{"formula": "NiCu2P", "sg": "R3m", "xc": "DFT (r2SCAN)", "⟨q_Bader⟩(Ni) [e]": -0.01, "⟨q_Bader⟩(Cu) [e]": 0.26, "⟨q_Bader⟩(P) [e]": -0.51}
{"formula": "BaIr2BP", "sg": "I4mm", "xc": "DFT (r2SCAN)", "⟨q_Bader⟩(Ba) [e]": 1.32, "⟨q_Bader⟩(Ir) [e]": -0.49, "⟨q_Bader⟩(B) [e]": -0.05, "⟨q_Bader⟩(P) [e]": -0.30}
{"formula": "Pd4Pt2Bi", "sg": "C2/m", "xc": "DFT (r2SCAN)", "⟨q_Bader⟩(Pd) [e]": -0.07, "⟨q_Bader⟩(Pt) [e]": -0.23, "⟨q_Bader⟩(Bi) [e]": 0.76}
{"formula": "Y2ZrInC", "sg": "P4/mmm", "xc": "DFT (r2SCAN)", "⟨q_Bader⟩(Y) [e]": 1.58, "⟨q_Bader⟩(Zr) [e]": 1.28, "⟨q_Bader⟩(In) [e]": -2.07, "⟨q_Bader⟩(C) [e]": -2.36}
{"formula": "Mg14SiBi", "sg": "Amm2", "xc": "DFT (r2SCAN)", "⟨q_Bader⟩(Si) [e]": -2.23, "⟨q_Bader⟩(Bi) [e]": -2.12}
{"formula": "PtAuGa", "sg": "Imm2", "xc": "DFT (r2SCAN)", "⟨q_Bader⟩(Pt) [e]": -0.62, "⟨q_Bader⟩(Au) [e]": -0.24, "⟨q_Bader⟩(Ga) [e]": 0.86}
{"formula": "La2Pt4CuGe3", "sg": "P-4m2", "xc": "DFT (r2SCAN)", "⟨q_Bader⟩(La) [e]": 1.68, "⟨q_Bader⟩(Pt) [e]": -1.07, "⟨q_Bader⟩(Cu) [e]": 0.11, "⟨q_Bader⟩(Ge) [e]": 0.27}
{"formula": "Rh6IrGa", "sg": "P4/mmm", "xc": "DFT (r2SCAN)", "⟨q_Bader⟩(Rh) [e]": -0.09, "⟨q_Bader⟩(Ir) [e]": -0.11, "⟨q_Bader⟩(Ga) [e]": 0.65}
{"formula": "WMo5", "sg": "C2/m", "xc": "DFT (r2SCAN)", "⟨q_Bader⟩(W) [e]": -0.14, "⟨q_Bader⟩(Mo) [e]": 0.03}
{"formula": "Ba2La4CuPtO10", "sg": "Cmmm", "xc": "r²SCAN+U", "⟨q_Bader⟩(Ba) [e]": 1.56, "⟨q_Bader⟩(La) [e]": 2.08, "⟨q_Bader⟩(Cu) [e]": 1.01, "⟨q_Bader⟩(Pt) [e]": 0.70, "⟨q_Bader⟩(O) [e]": -1.31}
{"formula": "U3MnSb5", "sg": "P63/mcm", "xc": "DFT (r2SCAN)", "⟨q_Bader⟩(U) [e]": 1.40, "⟨q_Bader⟩(Mn) [e]": 0.74, "⟨q_Bader⟩(Sb) [e]": -0.99}
{"formula": "Pd2InSb", "sg": "P21/c", "xc": "DFT (r2SCAN)", "⟨q_Bader⟩(Pd) [e]": -0.50, "⟨q_Bader⟩(In) [e]": 0.62, "⟨q_Bader⟩(Sb) [e]": 0.38}
{"formula": "Y2VRu3", "sg": "P63/mmc", "xc": "DFT (r2SCAN)", "⟨q_Bader⟩(Y) [e]": 1.52, "⟨q_Bader⟩(V) [e]": 0.80, "⟨q_Bader⟩(Ru) [e]": -1.28}
{"formula": "RhIr3Si4", "sg": "Pm", "xc": "DFT (r2SCAN)", "⟨q_Bader⟩(Rh) [e]": -0.78, "⟨q_Bader⟩(Ir) [e]": -1.30, "⟨q_Bader⟩(Si) [e]": 1.17}
{"formula": "Y2Ga3", "sg": "Cmcm", "xc": "DFT (r2SCAN)", "⟨q_Bader⟩(Y) [e]": 1.61, "⟨q_Bader⟩(Ga) [e]": -1.07}
{"formula": "ScAgSn", "sg": "F-43m", "xc": "DFT (r2SCAN)", "⟨q_Bader⟩(Sc) [e]": 1.58, "⟨q_Bader⟩(Ag) [e]": -1.11, "⟨q_Bader⟩(Sn) [e]": -0.48}
{"formula": "InCr5S8", "sg": "P1", "xc": "DFT (r2SCAN)", "⟨q_Bader⟩(In) [e]": 0.73, "⟨q_Bader⟩(Cr) [e]": 1.39, "⟨q_Bader⟩(S) [e]": -0.96}
{"formula": "TcSCl3", "sg": "P1", "xc": "r²SCAN+rVV10", "⟨q_Bader⟩(Tc) [e]": 1.50, "⟨q_Bader⟩(S) [e]": -0.10, "⟨q_Bader⟩(Cl) [e]": -0.47}
{"formula": "LiY2Te3", "sg": "Immm", "xc": "r²SCAN+rVV10", "⟨q_Bader⟩(Li) [e]": 0.90, "⟨q_Bader⟩(Y) [e]": 1.75, "⟨q_Bader⟩(Te) [e]": -1.47}
{"formula": "Mg4Ga3", "sg": "P-3", "xc": "DFT (r2SCAN)", "⟨q_Bader⟩(Mg) [e]": 1.47, "⟨q_Bader⟩(Ga) [e]": -1.96}
{"formula": "K4Mn2O7", "sg": "C2/m", "xc": "r²SCAN+U", "⟨q_Bader⟩(K) [e]": 0.87, "⟨q_Bader⟩(Mn) [e]": 1.96, "⟨q_Bader⟩(O) [e]": -1.06}
{"formula": "Ca2Co4Ge3P", "sg": "P4mm", "xc": "DFT (r2SCAN)", "⟨q_Bader⟩(Ca) [e]": 1.39, "⟨q_Bader⟩(Co) [e]": -0.17, "⟨q_Bader⟩(Ge) [e]": -0.43, "⟨q_Bader⟩(P) [e]": -0.83}
{"formula": "SrCaRh", "sg": "Pmma", "xc": "DFT (r2SCAN)", "⟨q_Bader⟩(Sr) [e]": 1.17, "⟨q_Bader⟩(Ca) [e]": 1.00, "⟨q_Bader⟩(Rh) [e]": -2.18}
{"formula": "NbRhPdCu", "sg": "I-4m2", "xc": "DFT (r2SCAN)", "⟨q_Bader⟩(Nb) [e]": 1.43, "⟨q_Bader⟩(Rh) [e]": -0.70, "⟨q_Bader⟩(Pd) [e]": -0.64, "⟨q_Bader⟩(Cu) [e]": -0.09}